Computed values

[r2SCAN+rVV10] (100)-oriented HfF4 surface, ligand transfer F* + AlCl(CH3)2 → Cl* + AlF(CH3)2, which hands Cl to a top Hf atom (originally bonded to 6 F), 1.52 nm² cell: r(Cl–Hf) for the newly formed bond, product = 2.30 Å
[r2SCAN+rVV10] amorphous HfO2 surface with an F coverage of 6.7 nm⁻², ligand transfer F* + HCl → Cl* + HF, which hands Cl to a top Hf atom (originally bonded to 5 F and 1 O), 1.19 nm² cell (remark: one patch of a glass that a learned potential made; the surface is metastable, as it has a lower form): r(Cl–Hf) for the newly formed bond, product = 2.35 Å